| Compound | Symmetry | Theory | ΔH_f [eV per atom] |
|---|---|---|---|
| InBi | Pmmn | r²SCAN | 0.01 |